* SnPd2SrP (space group No. 107): DFT-r2SCAN lattice constant a 4.455 Å, lattice constant c 10.40 Å, density 7.242 g/cm³, mean distance to the nearest neighbour 2.668 Å, shortest distance from Sn to its first shell of neighbours 2.659 Å, longest distance from Sn to its first shell of neighbours 2.676 Å
* In4Ir (space group No. 229): DFT-PBEsol volume 23.9 Å³ per atom